Compound	Space group	Functional	Volume per atom [Å3/atom]
Cd4SSe2Te	Amm2	r²SCAN	29.5